Simulation summary

With r2SCAN, we obtain for a LiSbO3(11-20) slab [No. 148] (10.4 Å film) a CBM depth below vacuum of 4.76 eV.
With PBE, we obtain for a 2D slab of Sc4Se3Te3 a CBM depth below vacuum of 4.80 eV.
Calculations on a ScNbSi2(100) slab [No. 31] (3.7 Å film) with PBE yield a CBM depth below vacuum of 4.06 eV.
In experiments on Bi2Te3 (R-3m), the electron affinity is 5.2 eV. With PBEsol0, we obtain for a sheet of Bi2Te3 [R-3m] (2 layers) a CBM depth below vacuum of 4.17 eV.
Calculations on a 2D slab of H2P2ZrO6 [No. 164] (2 layers) with PBE+D3(BJ) yield a CBM depth below vacuum of 2.22 eV.
With r2SCAN+rVV10, we obtain for a 2D slab of GeBiSbTe4 [No. 160] (1 layer) (remark: doubtful) a CBM depth below vacuum of 4.21 eV.
Calculations on a B2AlN3(100) slab [No. 119] (6.8 Å film) with PBE yield a CBM depth below vacuum of 3.94 eV.
With PBEsol, we obtain for the (001) surface of ZnSnO3 [C2/m] (5.9 Å film) a CBM depth below vacuum of 5.72 eV.